Ba3Al2As4 (C2/c); r2SCAN+rVV10; shallow-donor binding energy in the hydrogenic effective-mass approximation: 74.6 meV; donor Bohr radius: 5.8 angstrom; static dielectric constant for point-charge screening: 17.0
In2MgS4 (Imma, orthorhombic); r2SCAN+rVV10; shallow-donor binding energy in the hydrogenic effective-mass approximation: 15.7 meV; donor Bohr radius: 36.6 angstrom; static dielectric constant for point-charge screening: 12.5
RbHg4In2Ga3Se6S6 (P1); DFT-r2SCAN; shallow-donor binding energy in the hydrogenic effective-mass approximation: 15.4 meV; donor Bohr radius: 34.4 angstrom; static dielectric constant for point-charge screening: 13.6
CuLuS2 (P3m1, trigonal); DFT-PBEsol; shallow-donor binding energy in the hydrogenic effective-mass approximation: 52.8 meV; donor Bohr radius: 8.7 angstrom; static dielectric constant for point-charge screening: 15.3
Ag5YTe4 (P-1, triclinic); r2SCAN+rVV10; shallow-donor binding energy in the hydrogenic effective-mass approximation: 7.2 meV; donor Bohr radius: 50.3 angstrom; static dielectric constant for point-charge screening: 20.0
MgTlLiKSbSe4 (R3m, rhombohedral); r2SCAN+rVV10; shallow-donor binding energy in the hydrogenic effective-mass approximation: 1.4 meV; donor Bohr radius: 87.3 angstrom; static dielectric constant for point-charge screening: 63.9
ScMg2Ca4NaS8 (C2/m, monoclinic); DFT-r2SCAN; shallow-donor binding energy in the hydrogenic effective-mass approximation: 74.9 meV; donor Bohr radius: 7.4 angstrom; static dielectric constant for point-charge screening: 13.1
Zn3BN3 (P63/m, hexagonal); DFT-r2SCAN; shallow-donor binding energy in the hydrogenic effective-mass approximation: 69.9 meV; donor Bohr radius: 12.0 angstrom; static dielectric constant for point-charge screening: 8.6
Al2SbAs (P-4m2, tetragonal); r2SCAN+rVV10; shallow-donor binding energy in the hydrogenic effective-mass approximation: 22.7 meV; donor Bohr radius: 28.6 angstrom; static dielectric constant for point-charge screening: 11.1
Mg2LuSbO6 (R-3, rhombohedral); DFT-r2SCAN; shallow-donor binding energy in the hydrogenic effective-mass approximation: 62.75 meV; donor Bohr radius: 10.4 angstrom; static dielectric constant for point-charge screening: 11.1
TaMg2N3 (C2/c, monoclinic); DFT-r2SCAN; shallow-donor binding energy in the hydrogenic effective-mass approximation: 44.3 meV; donor Bohr radius: 9.8 angstrom; static dielectric constant for point-charge screening: 17.4
SnZnHgGeP4 (I-4, tetragonal); r2SCAN+rVV10; shallow-donor binding energy in the hydrogenic effective-mass approximation: 5.0 meV; donor Bohr radius: 97.5 angstrom; static dielectric constant for point-charge screening: 14.7
KSbS2 (C2/c, monoclinic); DFT-PBEsol; shallow-donor binding energy in the hydrogenic effective-mass approximation: 66.7 meV; donor Bohr radius: 8.8 angstrom; static dielectric constant for point-charge screening: 12.2
Al2GaScO6 (Pna21, orthorhombic); DFT-r2SCAN; shallow-donor binding energy in the hydrogenic effective-mass approximation: 49.8 meV; donor Bohr radius: 10.6 angstrom; static dielectric constant for point-charge screening: 13.5
rocksalt MgS (Fm-3m, cubic); DFT-r2SCAN; shallow-donor binding energy in the hydrogenic effective-mass approximation: 30.3 meV; donor Bohr radius: 16.5 angstrom; static dielectric constant for point-charge screening: 14.3
CaMgS2 (R-3m); r2SCAN+rVV10; shallow-donor binding energy in the hydrogenic effective-mass approximation: 60.2 meV; donor Bohr radius: 9.7 angstrom; static dielectric constant for point-charge screening: 12.1
Y2Se3 (P-3m1); r2SCAN+rVV10; shallow-donor binding energy in the hydrogenic effective-mass approximation: 77.5 meV; donor Bohr radius: 7.6 angstrom; static dielectric constant for point-charge screening: 12.1
pyrochlore In2Ge2O7; DFT-r2SCAN; shallow-donor binding energy in the hydrogenic effective-mass approximation: 9.7 meV; donor Bohr radius: 37.6 angstrom; static dielectric constant for point-charge screening: 19.8
HfMgLu2N4 (I4/mmm, tetragonal); DFT-r2SCAN; shallow-donor binding energy in the hydrogenic effective-mass approximation: 0.9 meV; donor Bohr radius: 112.0 angstrom; static dielectric constant for point-charge screening: 71.8
LiIn2S3Cl (P4332); r2SCAN+rVV10; shallow-donor binding energy in the hydrogenic effective-mass approximation: 77.5 meV; donor Bohr radius: 9.2 angstrom; static dielectric constant for point-charge screening: 10.4
HfZnMgS4 (P4122, tetragonal); r2SCAN+rVV10; shallow-donor binding energy in the hydrogenic effective-mass approximation: 23.1 meV; donor Bohr radius: 19.7 angstrom; static dielectric constant for point-charge screening: 15.8
Cd2RbCsBrCl5 (Pmc21, orthorhombic); r2SCAN+rVV10; shallow-donor binding energy in the hydrogenic effective-mass approximation: 70.97 meV; donor Bohr radius: 11.3 angstrom; static dielectric constant for point-charge screening: 9.9
Pb3CdS4 (C2/m); r2SCAN+rVV10; shallow-donor binding energy in the hydrogenic effective-mass approximation: 0.7 meV; donor Bohr radius: 114.8 angstrom; static dielectric constant for point-charge screening: 83.0
Sn2CdMgP4 (I-4, tetragonal); r2SCAN+rVV10; shallow-donor binding energy in the hydrogenic effective-mass approximation: 12.7 meV; donor Bohr radius: 48.2 angstrom; static dielectric constant for point-charge screening: 11.7
InCdBaLiSe4 (I-4, tetragonal); DFT-r2SCAN; shallow-donor binding energy in the hydrogenic effective-mass approximation: 29.7 meV; donor Bohr radius: 21.3 angstrom; static dielectric constant for point-charge screening: 11.4
ZnHgSe2 (I-42d, tetragonal); r2SCAN+rVV10; shallow-donor binding energy in the hydrogenic effective-mass approximation: 2.6 meV; donor Bohr radius: 174.7 angstrom; static dielectric constant for point-charge screening: 16.0
PbCdS2 (R-3m); r2SCAN+rVV10; shallow-donor binding energy in the hydrogenic effective-mass approximation: 1.2 meV; donor Bohr radius: 102.5 angstrom; static dielectric constant for point-charge screening: 57.7
PbSr3Se3S (Pm-3m, cubic); r2SCAN+rVV10; shallow-donor binding energy in the hydrogenic effective-mass approximation: 2.1 meV; donor Bohr radius: 65.9 angstrom; static dielectric constant for point-charge screening: 49.8
Li2CuAs (F-43m); r2SCAN+rVV10; shallow-donor binding energy in the hydrogenic effective-mass approximation: 3.3 meV; donor Bohr radius: 99.4 angstrom; static dielectric constant for point-charge screening: 21.8
chalcopyrite GaInP2; DFT-r2SCAN; shallow-donor binding energy in the hydrogenic effective-mass approximation: 9.6 meV; donor Bohr radius: 61.2 angstrom; static dielectric constant for point-charge screening: 12.2
BeMgTe2 (I-42d, tetragonal); r2SCAN+rVV10; shallow-donor binding energy in the hydrogenic effective-mass approximation: 84.5 meV; donor Bohr radius: 10.6 angstrom; static dielectric constant for point-charge screening: 8.1
Sb4TeSe5 (Cm); r2SCAN+rVV10; shallow-donor binding energy in the hydrogenic effective-mass approximation: 0.8 meV; donor Bohr radius: 147.2 angstrom; static dielectric constant for point-charge screening: 62.8